First-principles data

[G0W0@ωB97X-D3(BJ)//ωB97X-D3(BJ)] gaseous SeH(tBu), name: (tert-butyl)hydridoselenium (remark: not checked against measurements): binding energy of occupied level 10 (counted from the highest, with levels of like energy grouped) = 22.2 eV, binding energy of occupied level 11 (counted from the highest, with levels of like energy grouped) = 22.3 eV, binding energy of occupied level 12 (counted from the highest, with levels of like energy grouped) = 22.6 eV, binding energy of occupied level 13 (counted from the highest, with levels of like energy grouped) = 25.9 eV
[G0W0@ωB97X-D3(BJ)//ωB97X-D3(BJ)] gaseous SiH2(NMe3), name: dihydrido(trimethylamine)silicon (remark: not checked against measurements): binding energy of occupied level 10 (counted from the highest, with levels of like energy grouped) = 21.0 eV, binding energy of occupied level 11 (counted from the highest, with levels of like energy grouped) = 23.9 eV, binding energy of occupied level 12 (counted from the highest, with levels of like energy grouped) = 30.0 eV